Compound  Symmetry  Case  Method  Shortest As–O separation, defect charge +7 [Å]  off-center distance of the As dopant, charge state +7 [Å]  off-center distance of the As dopant, charge state +5 [Å]
cubic SrTiO3  Pm-3m  As on O's site  DD-RSH-CAM  1.66  1.17  1.97